Simulation summary

Cs2TlVSe4 (space group Fddd) | r2SCAN+rVV10 | magnetic moment per atom 0.0 μB/atom
Fe2RuRh3Sn2 (space group Pn-3m) | DFT-r2SCAN | magnetic moment per atom 1.0 μB/atom
MoBi₁₂Sb₁₁Te₃₅S (space group P1) | r2SCAN+rVV10 (remark: the magnetic order is undecided) | magnetic moment per atom 0.1 μB/atom
Pd₃Ni (space group Pm3̄m) | DFT-r2SCAN | magnetic moment per atom 0.5 μB/atom
BiAl3Te6 (space group C2/m) | r2SCAN+rVV10 | magnetic moment per atom 0.0 μB/atom
Be₇Co₄Nb₃B (space group Fm3̄m) | DFT-r2SCAN (remark: the magnetic order is undecided) | magnetic moment per atom 0.0 μB/atom
Lu2TaC2Sb (space group P63/mmc) | DFT-r2SCAN | magnetic moment per atom 0.0 μB/atom
SrO₂ (strontium dioxide) (space group C2/c) | DFT-r2SCAN | magnetic moment per atom 0.0 μB/atom
InCa₃TlTe₄ (space group P4/nmm) | DFT-r2SCAN | magnetic moment per atom 0.0 μB/atom
ScAgBr₄ (space group Cmmm) | HSEsol | magnetic moment per atom 0.0 μB/atom
Tc₂TaZr (space group Fm3̄m) | DFT-r2SCAN | magnetic moment per atom 0.0 μB/atom
Pt₂Ni₄W₃ (space group Cmcm) | DFT-r2SCAN | magnetic moment per atom 0.0 μB/atom
Sn₂Ga₈Co₉ (space group P4/mmm) | DFT-r2SCAN (remark: the magnetic order is undecided) | magnetic moment per atom 0.0 μB/atom
IrAuGa (space group P4mm) | DFT-r2SCAN | magnetic moment per atom 0.0 μB/atom
Ru₂LuSi₂ (space group I4/mmm) | DFT-r2SCAN | magnetic moment per atom 0.0 μB/atom
Ti₂LaRbO₆ (space group Pm3̄m) | r2SCAN+rVV10 | magnetic moment per atom 0.0 μB/atom